First-principles data

r2SCAN+rVV10 predicts that TiCoAs (Pnma) has a formation energy from the elements of -0.81 eV atom⁻¹.